DFT results

Crystal  Case  Method  Remark  Result
clean Ru(0001)  reaction SiH3(NiPr2) → SiH2(NiPr2)* + H* (SiH3(NiPr2) = (diisopropylamino)silane) at a full inhibitor layer of (dimethylamino)trimethylsilane (bound by SiMe3(NMe2) → SiC5H14N* + ½ H2; 1.9 per nm²), supercell area 1.57 nm², p_gas = 10 Pa  transition-state theory on optB88-vdW//r2SCAN+rVV10  not checked against measurements; other bonds change too; the inhibitors move aside, over an unknown barrier; with estimated vibrations  log10 of the net rate per site in s⁻¹, ignoring competing reactions (150 °C) 4.3; log10 of the net rate per site in s⁻¹, ignoring competing reactions (250 °C) 4.3; log10 of the net rate per site in s⁻¹, ignoring competing reactions (350 °C) 4.3
decomposition of chemisorbed or physisorbed AlH2I to surface-bound AlHI and H on Al/Rh-terminated RhAl(110)  -  harmonic transition-state theory on RPBE//rev-vdW-DF2  a bond is so stretched that an adsorbate may be little more than its pieces  log10 of the forward rate constant in s⁻¹ (200 °C) 12.9; log10 of the forward rate constant in s⁻¹ (300 °C) 12.9; log10 of the forward rate constant in s⁻¹ (400 °C) 12.9; log10 of the backward rate constant in s⁻¹ (300 °C, per site at unit coverages) 11.8
gas-phase reaction Si(nBu)Cl3 → SiCl3 + nBu  -  r2SCAN-D4//PBE0-D3(BJ)  -  bond dissociation enthalpy at 298 K 346.2 kJ/mol
chlorine at the coincidence-lattice interface between the (001) faces of Cu and TiN  most open Cu site, solute density 1/0.83 nm⁻², coincidence cell 13:9, twist 33.7°, ε(TiN) = 1.5%, 1.5%  DFT (r2SCAN)  not checked against measurements; an idealized interface, with no sites tried inside the TiN; the solute relaxes over 1 Å off that site  segregation energy from a substitutional site in bulk Cu (negative if bound) -1.18 eV
BH3 adsorbed on bare Ir(111)  coverage 0.98 per nm², reacted: split into BH (on Ir) and 2 × H (on Ir), 2 B-H bonds opened  rev-vdW-DF2  the same calculation in r2SCAN+rVV10 missed its lab check; counts from the monomer, though the vapour can be largely dimers; other products may be lower  reactive adsorption energy from the gas (negative if exothermic) -3.04 eV
a-GaZnO (Ga:Zn = 1:5)  O atom (neighbours Zn at 1.90 Å (which has 4 O), Zn at 1.94 Å (3 O), Zn at 2.01 Å (4 O), Zn at 2.06 Å (3 O); 2.82 Å from the defect) at an O vacancy (charge 0; the missing O was bonded to 4 Zn; nearest metals Zn at 1.5 Å, Zn at 1.7 Å, Zn at 2.0 Å, Zn at 2.1 Å and Zn at 2.8 Å)  HSE06 on r2SCAN geometries  such values missed their lab check; a learned potential made the glass; the sign means little, as η is near 1  quadrupole coupling C_Q of ¹⁷O -2.93 MHz; field-gradient asymmetry η 0.93
amorphous In-Ga-Zn oxide (In:Ga:Zn = 3:1:2)  O atom (bonded to 2 In and 1 Zn; to 3 In and 1 Zn without the defect; 2.63 Å from the defect) at an O vacancy holding one H (charge -1; as H on metal; the missing O was bonded to 2 In and 2 Zn; nearest metals In at 1.3 Å, In at 1.7 Å, In at 2.8 Å, Zn at 3.8 Å and Ga at 3.8 Å)  DFT (r2SCAN)  such values missed their lab check; a learned potential made the glass; metals trap two of the electrons, and in HSE06 such forms are almost never as stable as charge +1  quadrupole coupling C_Q of ¹⁷O 5.29 MHz; field-gradient asymmetry η 0.42
gaseous MoF5(NHtBu)⁺  doublet, cation of: (tert-butylamido)pentafluoromolybdenum  ωB97X-D3(BJ)  the ion is at best metastable  Hirshfeld charge on the Mo atom 1.20 e; least positive Hirshfeld charge on one F atom -0.14 e; most positive Hirshfeld charge on one F atom -0.11 e; Hirshfeld charge on the tert-butylamido ligand 0.45 e; Hirshfeld spin population on the Mo atom 0.01; lowest Hirshfeld spin population on one F atom -0.01